DFT results

Formula  Symmetry  Functional  r2SCAN electron-phonon coupling constant λ at a doping of 0.05 holes per atom  ω_log (r2SCAN, 0.05 holes/atom) [meV]  Superconducting Tc from an anisotropic r2SCAN calculation at a hole concentration of 0.05 per atom [K]  r2SCAN-calculated critical temperature for superconductivity at a hole doping level of 0.05 per atom [K]
NdPdBi  F-43m  r²SCAN  0.12  12.2  0.0  0.0